ordered LiTa0.5Nb0.5O3 (space group R-3, rhombohedral)
functional: LDA
CBM effective mass: 0.62 m0

Sc2In3Al2N7 (space group R3m, rhombohedral)
functional: PBEsol
CBM effective mass: 0.52 m0

ordered W0.5Mo0.5Te2, 2D form, isotropic in-plane strain of +1.2%
functional: PBE+rVV10L
CBM effective mass: 0.40 m0

ordered Hf0.5Ti0.5O2 (space group P-4m2, tetragonal), at p = 12 GPa
functional: PBEsol
remark: doubtful
CBM effective mass: 0.96 m0

ordered Mg0.4Zn0.6S (space group R3m, rhombohedral)
functional: PBEsol
CBM effective mass: 0.20 m0

Li3AsO4 (space group Pmn21), +1.5% biaxial strain in the (001) plane
functional: PBE
CBM effective mass: 0.60 m0

ordered AlP0.2As0.4Sb0.4 (space group Cm, monoclinic)
functional: PBE+D3(BJ)
CBM effective mass: 0.36 m0

InAl3N4 (space group P3m1)
functional: PBEsol
CBM effective mass: 0.25 m0

ordered Ge0.25Si0.75O2 (space group C2, monoclinic), +1% equibiaxial strain in (001)
functional: LAK
CBM effective mass: 0.53 m0

MgCdSn2O6 (space group R3), at 10 GPa
functional: PBEsol
CBM effective mass: 0.24 m0

ordered PbS0.5Se0.5 (space group P3m1, trigonal)
functional: PBE
CBM effective mass: 0.30 m0

GeSi6C7 (space group R3m, rhombohedral), +0.5% axial strain in the [11-20] direction
functional: GFN1-xTB (tight binding)
remark: doubtful
CBM effective mass: 0.52 m0

LaScSi2O7 (space group C2, monoclinic)
functional: PW91
CBM effective mass: 2.30 m0

BSbO4 (space group I-4, tetragonal)
functional: WC
CBM effective mass: 0.59 m0

Sn4Ge2HfSiO16 (space group Fmmm, orthorhombic), [001]–[010] shear strain: +2.4%
functional: r2SCAN
CBM effective mass: 0.27 m0

Sn3N4 (space group P31c, trigonal)
functional: PBEsol
CBM effective mass: 0.10 m0

Li8SrCdB4O12 (space group P2/m)
functional: PBEsol
CBM effective mass: 0.72 m0

ordered Sr0.5Ca0.5HfO3 (space group I-42m, tetragonal)
functional: r2SCAN
CBM effective mass: 0.82 m0

Al2B4N3As3 (space group Amm2, orthorhombic)
functional: rev-vdW-DF2
remark: doubtful
CBM effective mass: 0.66 m0

Ge2Bi2Te5 (space group Cm), -1% biaxial strain in the (100) plane
functional: PBE
remark: doubtful: the gap is so narrow that the bands may be inverted
CBM effective mass: 0.17 m0

ordered Hg0.5Zn0.5S0.5Se0.5 (space group R3m, rhombohedral)
functional: r2SCAN+D3(BJ)-ATM
remark: doubtful: the gap is so narrow that the bands may be inverted
CBM effective mass: 0.06 m0

InGa2AlO6 (space group R3), +1.5% uniaxial strain along [0001]
functional: r2SCAN
CBM effective mass: 0.27 m0

CsTlAs2F12 (space group P-1), -3.6% biaxial strain in the (001) plane, other dimensions held
functional: PBE
CBM effective mass: 1.05 m0

ZnSc2O4 spinel
functional: LDA
CBM effective mass: 0.43 m0

ordered W0.75Mo0.25S2 (space group Pmm2, orthorhombic), +1.6% equibiaxial strain in (010)
functional: PBE+D3(BJ)
remark: doubtful
CBM effective mass: 0.56 m0

ordered PbZr0.5Ti0.5O3 (space group Fm-3m, cubic)
functional: PBE
CBM effective mass: 0.70 m0

MgZn2Te3 (space group Imm2, orthorhombic), +1% equibiaxial strain in (001)
functional: mBJ
CBM effective mass: 0.19 m0

InBiSb4Se6Te3, 2D form
functional: PBE
remark: doubtful
CBM effective mass: 0.63 m0

ordered Hf0.5Ti0.5Si0.5Ge0.5O4 (space group I-4m2, tetragonal)
functional: mBJ
remark: doubtful
CBM effective mass: 6.29 m0

K3Sb2Cl9 (space group P321, trigonal)
functional: PBEsol
CBM effective mass: 0.92 m0

GeSi2N4 (space group Pm), +0.75% biaxial strain in the (100) plane
functional: GFN1-xTB (tight binding)
remark: doubtful
CBM effective mass: 0.83 m0

CsPbBrCl2 perovskite (space group P4/mmm, tetragonal), -2% equibiaxial strain in (100)
functional: PBEsol
CBM effective mass: 0.17 m0